crystal	system	functional	remark	net QTAIM charge per unit area of the lower IrSi [e/nm²]	Q_Bader/A of the TiN [e/nm²]	Bader-partitioned net charge per unit area of the upper IrSi [e/nm²]
the Ir2Si-terminated MnP-type IrSi(101) / 7 atomic planes of N-terminated rock-salt TiN(111) / Ir2Si-terminated MnP-type IrSi(101) junction	listed from the bottom up, matched at 4:14:4 surface cells, strained by up to 1.5%, each crystal's close-packed rows turned from the last one's by 9° then 9°, the two leads aligned	r2SCAN	an idealized interface	7.5	-13.6	6.1